First-principles data

TaNbO5 (Cm) | DFT (PBE) | unit-cell parameter a 13.05 Å | lattice parameter b 3.859 Å | lattice parameter c 3.954 Å
NiPt (R-3m), Fe substituting for Pt, 1 in 16 | DFT (LDA) | unit-cell parameter a 2.654 Å | lattice parameter c 12.40 Å | average of the 12 shortest interatomic distances from the doping site 2.564 Å | ΔV_atom/V_atom -1.025 %
TiMo, film, in (001) orientation,, about 10 Å thick ({211} on the underlying cubic axes) | DFT (PBE) | unit-cell parameter a 2.800 Å | lattice parameter b 4.530 Å | average nearest-neighbour interatomic distance 2.567 Å | vertical height h between the lowest and highest atoms 8.518 Å
Ti2Ru3RhAl2 (P4/mmm), gold at the rhodium position, 1 in 4 | DFT (PBEsol) | unit-cell parameter a 3.052 Å | lattice parameter c 11.98 Å | average of the 14 shortest interatomic distances from the doping site 2.866 Å | ΔV_atom/V_atom 1.033 %